{"compound": "boron nitride", "space_group": "F-43m", "system": "Frank partial at the edge of an interstitial-type faulted loop, (111) stacking fault bounded by 1/3⟨111⟩ partials running along ⟨110⟩, minimum-energy core found, arrayed dipoles with a core-to-core spacing of 12 Å", "method": "r²SCAN", "remark": "not checked against measurements; the cell has little or no gap, so it may not be converged", "d_min(B-N) at the N core [angstrom]": 1.46, "longest B–N bond length in the N dislocation core [angstrom]": 1.78, "N-N bond length at the N core [angstrom]": 1.31}